Calculated properties

1. PdSnSe4 (No. 12): LDA formation energy -0.3 eV per atom